First-principles data

According to DFT-r2SCAN, Cu6AuSi (P-6m2) has a reflectance (450 nm) of 58 %, a reflectance (550 nm) of 68 %, a reflectance (633 nm) of 75 % and a reflectance (650 nm) of 76 %. At the DFT-r2SCAN level, Au8Ga (I4/mmm, No. 139) shows a states at Fermi level with spin-orbit coupling of 0.31 per eV per atom. At the r2SCAN+rVV10 level, CaLa2HfAs4 (P2/m) shows a mean Bader charge (Ca) of 1.40 e, a mean Bader charge (La) of 1.63 e, a mean Bader charge (Hf) of 1.87 e and a mean Bader charge (As) of -1.63 e. According to r2SCAN+U, cobalt(III) phosphate (Pna2_1, No. 33) has an energy above hull of 69 meV/atom and a density of 2.62 g/cm³. At the r2SCAN+SOC level, LiPb2IO6 (C2/m) shows a r2SCAN gap with the coupling of 3.19 eV. According to r2SCAN+rVV10, C18H20N2O14S2 (P-1, No. 2) has a formation energy of -0.6 eV per atom. At the DFT-r2SCAN level, Fe4GaTa (F-43m, No. 216) shows a states at the Fermi level of 0.46 per eV per atom. According to DFT-r2SCAN, Pd2PtCu (Cmcm) has a volume of 14 Å³ per atom.